Simulation summary

CuRuZn2 (Fm-3m), (110) facet, 8.3 Å film by rev-vdW-DF2 -> computed band gap 0.0 eV
Nb9Se2Te16 (P1), close pair by r²SCAN -> density of states within about 0.4 eV of the Fermi level 0.432 states/eV per atom, interaction energy of the pair (negative for attraction) -0.076 eV